Simulation summary

(001)-oriented tetragonal PtCu8 surface (I4/mmm, No. 139), thickness t = 5.4 Å; HSE06 hybrid DFT (remark: doubtful); N(E) within ~0.2 eV of E_F 0.232 states/eV per atom
trigonal LuAuAl (P31m, No. 157), neutral missing Lu atom (VLu), 27-atom supercell, elemental reference states; PET-OMat-S (machine-learned potential); E_form 2.83 eV
(11-20)-oriented rhombohedral ordered Cd0.25Zn0.75Se0.5Te0.5 surface (R3m, No. 160), thickness t = 10.5 Å; r2SCAN meta-GGA; ionization potential (IP) 5.65 eV
(001)-oriented monoclinic MgGaAs surface (C2, No. 5), thickness t = 22.5 Å; DFT (PBEsol) (remark: doubtful: the cells may differ in a second way, such as a distortion that only some of them made, so their differences needn't come from the stated change); surface formation energy 0.36 J/m2
(110)-oriented tetragonal Cr3Si4 surface (I4/mmm, No. 139), thickness t = 4.3 Å; DFT (PBEsol); N(E) within ~0.2 eV of E_F 0.687 states/eV per atom; spin polarization near the Fermi level 16.48 %; highest spin moment of any atom 1.109 Bohr magnetons
rhombohedral Y3Sc2In2N7 (R3m, No. 160), neutral H interstitial (H_i), 42-atom supercell, elemental reference states; r2SCAN+D3(BJ); E_form 1.17 eV
rhombohedral ordered K0.5Na0.5HgBr3 (R-3, No. 148); r2SCAN meta-GGA; volume 35.4 A^3/atom
triclinic barium bismuth oxyborate (P-1, No. 2), neutral missing B atom (VB), 28-atom supercell, elemental reference states; PBEsol+D3(BJ) (remark: doubtful: it includes the strain energy of another functional's geometry); E_form 9.21 eV
trigonal mercuric bromide (P-3m1, No. 164), sheet, thickness of 2 layers; DFT-LDA; ionization potential (IP) 7.12 eV
tetragonal Ni7GaP2 (I4/mmm, No. 139); r2SCAN meta-GGA; N(E) within ~0.2 eV of E_F 0.492 states/eV per atom
rhombohedral La2Pd6B (R-3m, No. 166); r2SCAN+SOC; N(E) within ~0.2 eV of E_F 0.287 states/eV per atom
Y3Rh2Sn (P4/mmm); HSE06 hybrid DFT; calculated band gap 0.00 eV
RbGdO2 (R-3m), (11-20) surface, 7.0 Å film; CHGNet 0.3.0 (machine-learned potential); surface formation energy 0.59 J/m2
HfPd5Cu2 (I4/mmm), (100) surface, 8.0 Å film; HSE06 hybrid DFT; N(E) within ~0.2 eV of E_F 0.146 states/eV per atom
orthorhombic CrAsSe (Pca2_1, No. 29); DD-r2SCANH; calculated widest DOS gap near the Fermi level E_F 1.338 eV; calculated occupied-unoccupied gap 1.338 eV; highest spin moment of any atom 3.109 Bohr magnetons
Au2Zn2In (I4/mmm), Pb substituting for In, 1 in 5; r2SCAN+SOC; N(E) within ~0.4 eV of E_F 0.300 states/eV per atom
(100)-oriented tetragonal actinium oxybromide surface (P4/nmm, No. 129), thickness t = 6.4 Å; HSE12; calculated band gap 4.62 eV
tetragonal Hf2PdCu2 (P4/mbm, No. 127); r2SCAN meta-GGA; length of lattice vector a 6.867 Å; unit-cell edge length c 3.441 Å; D_calc 12.09 g/cm³; avg. NN distance r_NN 2.550 Å; shortest interatomic distance d_min 2.416 Å
(001)-oriented tetragonal Ti8Al surface (I4/mmm, No. 139), thickness t = 3.9 Å; HSE03; work function φ 3.62 eV
CsRbNbI6 (F-43m); vdW-DF3-opt1; E_f -1.31 eV atom⁻¹
(010)-oriented orthorhombic SrCaAg3 surface (Cmcm, No. 63), thickness t = 13.9 Å; HSE06 hybrid DFT; work function φ 2.91 eV
tetragonal NbRu2Cu (P4/mmm, No. 123), neutral Cu antisite on the Nb site (CuNb), 32-site supercell; DFT (PBEsol); N(E) within ~0.4 eV of E_F 1.005 states/eV per atom
(100)-oriented orthorhombic Zr2Zn3 surface (Fdd2, No. 43), thickness t = 4.6 Å; HSE06 hybrid DFT (remark: doubtful: it includes the strain energy of another functional's geometry); surface formation energy 1.55 J/m2
orthorhombic Mn3FeC4 (Pmm2, No. 25); r2SCAN meta-GGA; net magnetization 1.10 μB per atom